First-principles data

* Au solute at a Σ17 [001](410) symmetric tilt GB in fcc Cu, Γ = 1/0.79 atoms/nm²: RPBE (remark: the same calculation in r2SCAN missed its lab check) segregation energy from a substitutional site in bulk Cu (negative if bound) (most stable site) -0.58 eV